DFT results

Crystal & Symmetry & Theory & Formation energy per atom [eV per atom] & experiment \\
\hline
O$_{4}$SeSr & No. 64 & r2SCAN & -1.8 & O4SeSr (P21/c): formation enthalpy = -1143 kJ/mol (298 K) \\
C$_{13}$H$_{11}$Cl$_{2}$N & No. 2 & r2SCAN+rVV10 & -0.1 & - \\
C$_{4}$H$_{2}$BrIN$_{2}$ & No. 62 & r2SCAN+rVV10 & 0.2 & - \\
C$_{8}$H$_{15}$NO$_{2}$ & No. 2 & r2SCAN+rVV10 & -0.3 & - \\
Ni5CuAl6 & Cmmm & r2SCAN & -0.6 & - \\
Ba2AlSnSe5 & Cmc21 & r2SCAN+rVV10 & -1.5 & - \\
Cl$_{6}$Cu$_{2}$KSr & No. 2 & r2SCAN+U+rVV10 & -1.6 & - \\
(NH4)2TiP4O13 & P-1 & r2SCAN+rVV10 & -1.8 & - \\
GeIr$_{2}$Sb & No. 26 & r2SCAN & -0.3 & - \\
Ag$_{7}$Au & No. 225 & r2SCAN & 0.0 & - \\
Nd$_{4}$O$_{12}$Zr$_{3}$ & No. 2 & r2SCAN & -3.7 & - \\
Au$_{2}$BaIn$_{5}$ & No. 12 & r2SCAN & -0.5 & - \\
CuLaSSe$_{2}$Sn & No. 63 & r2SCAN & -1.1 & - \\
C$_{4}$H$_{12}$N$_{10}$O$_{8}$ & No. 2 & r2SCAN+rVV10 & -0.4 & - \\
B$_{4}$MnMoV$_{2}$ & No. 25 & r2SCAN & -0.7 & - \\
CdEuMg & No. 189 & r2SCAN & -0.3 & - \\
C15H23NO5 & P1 & r2SCAN+rVV10 & -0.3 & - \\
BaIrNiZn & No. 160 & r2SCAN & -0.2 & - \\
KNp$_{3}$O$_{12}$Tl$_{4}$ & No. 229 & r2SCAN & -2.3 & - \\
Cs$_{2}$O$_{8}$P$_{2}$Ti & No. 19 & r2SCAN & -2.7 & - \\
GeLaTi & No. 139 & r2SCAN & -0.7 & - \\
triclinic CeCoCl6 & No. 2 & r2SCAN+U+rVV10 & -1.7 & - \\
FHPu & No. 129 & r2SCAN & -2.1 & - \\
Ta3Nb7 & C2/m & r2SCAN & 0.0 & - \\
Ag2ZrAl & Fm-3m & r2SCAN & -0.2 & - \\
Ba2Pd4InGe & P-3m1 & r2SCAN & -0.7 & - \\
ScFe4In & F-43m & r2SCAN & -0.1 & - \\
Bi$_{4}$La$_{2}$Zn & No. 115 & r2SCAN+rVV10 & -0.8 & - \\
BeGdKS$_{3}$ & No. 63 & r2SCAN & -1.8 & - \\
Ba$_{2}$Sb$_{3}$Sr$_{3}$ & No. 193 & r2SCAN+rVV10 & -1.2 & - \\
Co$_{2}$Sc$_{3}$Ti & No. 63 & r2SCAN & -0.1 & - \\
CdF$_{5}$Pu & No. 15 & r2SCAN+U & -3.4 & - \\